Formula; Space group; Method; Remark; E_mix (ref. V2MoGe2 and Zr2MoGe2, both P4/mbm) [meV per atom]
Zr3VMo2Ge4; Amm2; DFT-LDA; doubtful: it includes the strain energy of another functional's geometry; 37.67